Simulation summary

Q: What does rVV10 give for In<sub>4</sub>AlP<sub>5</sub> in Imm2 (-1.6% biaxial strain in the (100) plane)?
A: The m<sub>e</sub>* is 0.07 mₑ.

Task: estimate the r2SCAN result for NaCl-type RbBr (+3% biaxial strain in the (110) plane, other dimensions held).
Answer: m<sub>e</sub>* 0.40 mₑ

Q: What does PBEsol give for Be<sub>2</sub>ZnF<sub>6</sub> in C222 (+0.8% biaxial strain in the (001) plane)?
A: The m<sub>e</sub>* is 0.79 mₑ.

Task: estimate the GLLB-SC result for Mg<sub>2</sub>Cl<sub>3</sub>Br in P3m1.
Answer: m<sub>e</sub>* 0.39 mₑ

Task: estimate the PBEsol result for ScNbO<sub>4</sub> in Cmmm.
Answer: m<sub>e</sub>* 0.82 mₑ

Task: estimate the PBE result for Mg<sub>7</sub>SeTe<sub>6</sub> in R-3m (+2.4% biaxial strain in the (0001) plane, other dimensions held).
Answer: m<sub>e</sub>* 0.22 mₑ

Task: estimate the WC result for GaAl<sub>3</sub>N<sub>4</sub> in P-43m.
Answer: m<sub>e</sub>* 0.49 mₑ

Task: estimate the GLLB-SC result for CdHgI4 in C2/m.
Answer: m<sub>e</sub>* 0.46 mₑ

Task: estimate the revPBE result for Sc<sub>3</sub>InN<sub>4</sub> in C2/m (-1.5% biaxial strain in the (001) plane).
Answer: m<sub>e</sub>* 0.44 mₑ

Q: What does PW91 give for LaCuOS in P4/nmm (remark: doubtful)?
A: The m<sub>e</sub>* is 0.71 mₑ.

Q: What does PBEsol+SOC give for GaAlP<sub>2</sub> in R3m (at 3 GPa) (remark: doubtful: the k-points may have missed a band edge, or a crossing of bands)?
A: The m<sub>e</sub>* is 0.37 mₑ.

Q: What does rSCAN give for zircon-type ScPO<sub>4</sub> in I4<sub>1</sub>/amd (+1% biaxial strain in the (001) plane) (remark: doubtful)?
A: The m<sub>e</sub>* is 4.73 mₑ.

Q: What does r2SCAN give for Al<sub>3</sub>BN<sub>4</sub> in P-43m (+2.4% biaxial strain in the (001) plane)?
A: The m<sub>e</sub>* is 0.48 mₑ.

Q: What does PBEsol give for BaPbTi<sub>2</sub>O<sub>6</sub> in Pmm2 (-3% biaxial strain in the (001) plane) (remark: doubtful)?
A: The m<sub>e</sub>* is 0.73 mₑ.

Q: What does PBEsol give for GeSi<sub>6</sub>C<sub>7</sub> in R3m?
A: The m<sub>e</sub>* is 0.41 mₑ.

Task: estimate the PBE result for MnAl<sub>2</sub>Te<sub>4</sub> in Fmm2 (-0.8% biaxial strain in the (001) plane).
Answer: m<sub>e</sub>* 0.61 mₑ

Q: What does r2SCAN+D4 give for Ga<sub>3</sub>Al<sub>2</sub>As<sub>4</sub>Sb in R3m?
A: The m<sub>e</sub>* is 0.08 mₑ.

Task: estimate the r2SCAN result for TiSiO4 in F-43m.
Answer: m<sub>e</sub>* 3.81 mₑ

Q: What does PBEsol give for InGa<sub>3</sub>N<sub>4</sub> in P3m1 (-2% uniaxial strain along [0001])?
A: The m<sub>e</sub>* is 0.12 mₑ.

Q: What does PBE give for HfZrS<sub>4</sub> in P4/nbm?
A: The m<sub>e</sub>* is 0.57 mₑ.

Task: estimate the PBEsol result for SnGeN<sub>2</sub> in Ima2.
Answer: m<sub>e</sub>* 0.26 mₑ

As measured, unstrained GaSe (hexagonal, P63/mmc) has an electron mass of 1.6 m_e (along c).
Q: What does PBE+D3(BJ) give for 4H-GaSe (+1.5% biaxial strain in the (0001) plane)?
A: The m<sub>e</sub>* is 0.09 mₑ.

Q: What does PBEsol give for PbMgFeH6 in F-43m (at 4 GPa)?
A: The m<sub>e</sub>* is 0.74 mₑ.

Q: What does GLLB-SC give for GeSiO4 in P21 (at 2 GPa)?
A: The m<sub>e</sub>* is 0.59 mₑ.